Computed values

monoclinic ZrO2 in P2_1/c, Re replacing Zr, spin magnetic moments of 3 and 2 μB in charge states 0 and -1, respectively by DD-r2SCAN (remark: such values missed their lab check) → Eem for electron capture at q = 0 (vertical, if radiative) 0.16 eV, vertical photoionization energy for electron emission from charge state -1 1.78 eV